First-principles data

Q: What does SCAN give for GePb$_{4}$C$_{5}$ in R3m (remark: doubtful: it includes the strain energy of another functional's geometry)?
A: The formation energy from the elements is 1.13 eV per atom.

Experimentally, Au (Fm-3m) has a C44 of 42.4 GPa (cubic, single crystal, 298 K, adiabatic).
Q: What does r2SCAN give for gold?
A: The elastic modulus C$_{44}$ is 25.98 GPa.

Task: estimate the PBEsol result for Mo$_{4}$Zr$_{8}$CN$_{3}$ in P$\bar{3}$m1 (at 4 GPa).
Answer: electronic density of states near the Fermi level (within about 0.4 eV) 0.913 states/eV per atom

Q: What does WC give for ordered Cd$_{0.5}$Zn$_{0.5}$Al$_{2}$O$_{4}$ in F$\bar{4}$3m (at 20 GPa)?
A: The average electron effective mass is 0.37 m_e.